Calculated properties

formula & space group & case & functional & remark & work function φ [eV] \\
\hline
Co$_3$Ti(0001) & R$\bar{3}$m & 12.3 Å slab & r²SCAN & doubtful & 4.8 \\
SnCu$_3$ & - & slab model of the (0001) surface, thickness t ≈ 8 Å & AM05 & doubtful: the k-mesh, or the interpolation on it, may be too coarse & 4.5 \\
InAgPtSc & - & slab model of the (110) surface, thickness t ≈ 12 Å & MS0 & - & 4.1 \\
CoNiAs & F-43m & (110) surface, 5.7 Å film & vdW-DF3-opt1 & - & 4.8 \\
Ti3Zn2Ga & P4/mmm & (101) surface, 8.1 Å film & HSE & - & 3.8 \\
Ag$_2$PdSc$_3$(101) & P4/mmm & 9.5 Å slab & vdW-DF-C09 & - & 3.0 \\
CaMg2Zn9 & C2/m & (100) surface, 12.7 Å film & GGA-PBEsol & - & 4.3 \\
Zn$_4$CuIr$_3$(100) & I4/mmm & 6.3 Å slab & GGA-PBEsol & - & 5.0 \\